At the r2SCAN level, GaP (space group F-43m) doped with 7.7×10²⁰ cm⁻³ C occupying 3.12% of the P sublattice (neutral dopants in a periodic supercell, undoped r2SCAN lattice parameters) (remark: the same calculation in HSE06 missed its lab check) shows a SOC-induced change in optical effective mass (undoped host, rigid bands, same hole concentration) of 5 %. At the r2SCAN+rVV10 level, the band of the rock of CH3 bonded to C (mixed with the skeletal bend at Mo bonded to three N and Si; skeletal bend at C bonded to three C and N; the 4th highest in wavenumber of 5 such; one mode per cell) at the reacting site after the step Si-H* + Mo(NtBu)2(NMe2)2 → Si-Mo(NtBu)2(NMe2)* + HNMe2 on H-passivated Si(100)-2×1 surface made up of H–Si–Si–H dimers (1.2 nm² per periodic cell) (remark: not checked against measurements; the product may have lower forms) shows an IR intensity per cell from the dynamic dipole normal to the surface of 0.0 km/mol. At the HSE06 on r2SCAN+rVV10 geometries level, HfO₂ + 6.25 at.% Sr + 12.5 at.% Nb (cation basis), orthorhombic Pbca, antipolar (σ = 0, single SQS configuration, Hf₂₆Nb₄Sr₂O₆₄) (remark: not checked against measurements) shows a ΔE_HOMO relative to the polar Pca2_1 phase, aligned at the anions of 0.47 eV and a CBM relative to the polar Pca21 phase's CBM, anion-aligned of -0.16 eV. According to RPBE on r2SCAN+rVV10 geometries, one Ag atom on free-standing pristine monolayer 1H-MoS2, at 2% biaxial tension (remark: not checked against measurements) has a through-sheet diffusion barrier from the deepest site of 5.36 eV. At the harmonic transition-state theory on optB88-vdW//rev-vdW-DF2 level, the surface reaction CHCHCC* → C₂H₂* + C2* on η2 CuAl(001) (Al/Cu termination, b < c < a setting) (remark: the same calculation in rev-vdW-DF2 missed its lab check on barriers) shows a log10 k_fwd (s⁻¹) at 200 °C of 1.3, a log10 k_fwd (s⁻¹) at 300 °C of 3.2, a log10 k_fwd (s⁻¹) at 400 °C of 4.6 and a base-10 logarithm of the per-site reverse rate constant in s⁻¹ at 300 °C and unit coverages of 6.0. According to HSE06 on r2SCAN geometries, an O atom (bonded to 1 In, 1 Ga and 1 Zn; 2.52 Å from the defect) at an O vacancy with one H 2.5 Å away (charge -1; as H on metal; the missing O was bonded to 2 In, 1 Ga and 1 Zn; the metals nearest to the vacant site are In at 1.8 Å, In at 1.9 Å, Ga at 2.3 Å, Zn at 2.5 Å and Zn at 3.7 Å) in amorphous indium gallium zinc oxide with an atomic ratio of In:Ga:Zn = 1:3:2 (remark: such values missed their lab check; a learned potential made the glass; metals trap two of the electrons, and in HSE06 such forms are almost never as stable as charge +1) has a ¹⁷O C_Q of 5.67 MHz. According to r2SCAN+rVV10, the band of the symmetric C-H stretch of CH2 bonded to C and Ru (2 modes per cell) at the reacting site after the step Ru(dmbd)(CO)3 → Ru(dmbd)(CO)2* + CO (dmbd = 2,3-dimethylbutadiene) on (0001) face of beta-Si₃N₄ carrying 6.0 NH₂ sites and 6.0 NH sites per nm² (1.5 nm² per periodic cell) (remark: such values missed their lab check in r2SCAN+rVV10; the product may have lower forms) has a lowest harmonic frequency in the band of 3080 1/cm and a maximum harmonic wavenumber among the band's modes of 3103 1/cm. At the LAK on r2SCAN geometries level, a Zn atom (bonded to 4 O; 2.37 Å from the defect) at interstitial H (charge -1; as a hydroxyl; nearest metals Zn at 2.4 Å, In at 2.5 Å, Zn at 2.6 Å, In at 2.7 Å and Zn at 2.7 Å) in amorphous In-Zn oxide (In:Zn = 1:2) (remark: such values missed their lab check; a learned potential made the glass; it may ionize in a larger cell; metals trap two of the electrons, and in HSE06 such forms are almost never as stable as charge +1) shows a ⁶⁷Zn NMR quadrupolar coupling parameter C_Q of -12.4 MHz. According to r2SCAN, substitutional Rh solute on the Hf site at the (0001) deformation fault (I2) in hexagonal Hf (P6₃/mmc) has a nearest-neighbour distance of Rh at the site closest to the fault plane of 2.703 Å, a shortest interatomic distance to Rh at a site far from the fault of 2.641 Å and a relaxation volume at a bulk-like site far from the fault plane of -7.9 Å^3. According to HSE06, an osmium-on-aluminum substitution (Os_Al) in wurtzite AlN (total magnetization (μB): 1 for q = +2, 0 for q = +1) has a trap level Et − Ev (+2/+1) of 1.36 eV and a trap depth Ec − Et (+2/+1) of 4.23 eV. According to rev-vdW-DF2, CH₂/Ru(0001) precovered with hfac at a density of 1.3 nm⁻² (1.59 nm² cell, hfac: hexafluoroacetylacetonate) has a q_Bader(ads) of -0.43 e, an adsorption-induced work function change of -0.11 eV and a top harmonic vibrational frequency of the adsorbed species of 2945 1/cm. According to RPBE on rescaled rev-vdW-DF2 geometries, inward diffusion of Si at the Rh(111) surface (1.8 Si atoms/nm², from its most stable site on the surface to that 2.15 to 4.3 Å deep) (remark: not checked against measurements; the saddle leads to a state with a displaced host atom) has a ZPE-uncorrected overall barrier of 2.57 eV.